{"compound": "copper", "space_group": "Fm-3m", "system": "Mo_Cu-N_i pair, 108-site supercell, pair separation 1.84 Å, 4 common host neighbors, N coordinated by 5 Cu", "method": "r2SCAN", "nearest N–Cu separation [Å]": 1.93}